First-principles data

MnLa2N4 in No. 62
functional: r2SCAN
cell volume per atom: 14.3 Å³/atom

PdCo4S8 in No. 12
functional: r2SCAN
density of states at the Fermi energy: 0.24 per eV per atom

Ag2GaSnTe4 in Fmm2
functional: r²SCAN+rVV10
interband ε2 at 0.5 eV: 0.99
interband ε2 at 0.75 eV: 2.1
interband ε2 at 1 eV: 5.3
interband ε2 at 1.25 eV: 5.9
interband ε2 at 1.5 eV: 4.9
interband ε2 at 2 eV: 3.6

gamma-AlCe3
functional: r2SCAN
Drude plasma frequency: 1.68 eV
root mean square (RMS) electron velocity on the Fermi surface: 1.27 ×10⁵ m/s
product of resistivity and mean free path: 26.9 ×10⁻¹⁶ Ω m²
lowest Drude plasma frequency: 1.43 eV
max. plasma freq.: 1.83 eV
figure of merit ρλ along the optimal transport axis: 23.0 ×10⁻¹⁶ Ω m²

BiAgCsBr6 in No. 5
functional: r²SCAN+rVV10
ΔE to next VB (same spin): 0.22 eV

Ga2AuAgSe4 in No. 82
functional: r²SCAN+rVV10
shortest Ga–Se bond length: 2.42 Å
shortest Au–Se bond length: 2.60 Å
shortest Ag–Se bond length: 2.62 Å

PtRuSc2 in No. 123
functional: r2SCAN
3d orbital population per Sc atom (occupied states): 1.8
DOS-weighted average of E − EF over occupied Sc 3d states: -2.46 eV
4d orbital population per Ru atom (occupied states): 7.5
DOS-weighted average of E − EF over occupied Ru 4d states: -2.04 eV
5d orbital population per Pt atom (occupied states): 9.0
DOS-weighted average of E − EF over occupied Pt 5d states: -3.78 eV

Li3NdEr2Se6 in C2/m
functional: HSE06
remark: 4f levels left out
computed energy band gap: 2.32 eV

HfRh3 in Pm-3m
functional: r2SCAN
mean net atomic charge of Hf from Bader analysis: 1.79 e
mean net atomic charge of Rh from Bader analysis: -0.60 e

C13H11Cl2N3O3 in No. 4
functional: r²SCAN+rVV10
computed min. direct gap: 2.22 eV

ThAgCsSe3 in No. 63
functional: r²SCAN+rVV10
mean energy of the filled thorium 5f states measured from the valence band edge: -1.01 eV
4p orbital population per Se atom (occupied states): 4.7
mean energy of the filled selenium 4p states measured from the valence band edge: -1.75 eV

CuIn2GeO6 in P1
functional: r2SCAN
shear elastic modulus: 67.7 GPa
E: 179 GPa
negative ratio of transverse to axial strain: 0.32
density ρ: 6.90 g/cc
bulk modulus: 160 GPa
universal elastic anisotropy index: 0.48